DFT results

K2NiF4-type dicalcium silicate, sheared by +4.5% between the [001] and [100] axes by WC (remark: without LO-TO splitting) => highest-frequency Γ mode without LO–TO splitting 756 1/cm
MgCdSTe (P3m1, trigonal), -0.5% strain applied along the [0001] axis by PET-OMat-S+D3(BJ) (machine-learned potential) => lowest Γ-point phonon frequency excluding acoustic modes (imaginary reported as negative) 33.33 1/cm